Calculated properties

- monoclinic CsAlTe2 (C2/c, monoclinic): r2SCAN+rVV10 volume 39.1 Å³ per atom